When ScCdInO4 [No. 160] is calculated with MACE-MPA-0 (machine-learned potential), the V/N is 14.2 Å³ per atom. We ran HSE06 on Cu2SiO4 [No. 122] (+1.6% (001) biaxial strain, out-of-plane dimension fixed) and found that its highest spin magnetic moment among all atomic sites is 0.808 Bohr magnetons, its strain energy is 6.347 meV per atom and its mean in-plane stress σ∥ (positive = tensile) is 5.412 GPa. When AuAgSn [No. 44] is calculated with HSE06 (remark: doubtful: it relaxed to a cell whose proportions differ from the given one's by over 8%), the V/N is 21.4 Å³ per atom. When SnPtTe4 [No. 74] is calculated with PBEsol (remark: without LO-TO splitting), the highest phonon wavenumber at q = 0 (without LO–TO splitting) is 177 cm^-1. We ran rVV10 on AgNCO [No. 63] ((100)-plane biaxial strain: -1%) and found that its V/N is 15.4 Å³ per atom. We ran PBEsol on In4TeS3 [No. 6] and found that its reciprocal of the direction-averaged inverse hole effective mass is 0.382 m0, its G_VRH is 19.43 GPa, its Young's modulus (Voigt–Reuss–Hill average) is 48.43 GPa, its max. Γ phonon freq. (computed cell) is 299.5 cm^-1, its E_mix (ref. InS and InTe, both Pnnm) is 28.70 meV per atom and its ν_VRH is 0.246. We ran r2SCAN on CrFe2Ni [P4/mmm] (at 2.5 GPa) (remark: doubtful) and found that its unit-cell edge length a is 3.543 Å, its lattice constant c is 3.657 Å, its ρ is 8.044 g/cm^3, its mean nearest-neighbour (NN) spacing is 2.505 Å and its avg. NN distance at the Cr site (12 neighbors) is 2.532 Å. We ran WC on LaZn3Si [No. 107] (keeping the LaZn3Al lattice) and found that its mean density of states in a window of roughly ±0.2 eV centred on EF is 0.334 states/eV per atom. When InAg3 [Pmmm] is calculated with HSE06, the calculated bandgap is 0.00 eV. When Fe2Co [No. 164] is calculated with LDA, the calculated bandgap is 0.00 eV. When Sr3S2Se [P-3m1] is calculated with PET-MAD-S 1.6 (machine-learned potential) (remark: without LO-TO splitting), the highest phonon wavenumber at q = 0 (without LO–TO splitting) is 263 cm^-1. When RuPdAs [No. 216] is calculated with r2SCAN, the formation enthalpy is -0.24 eV per atom.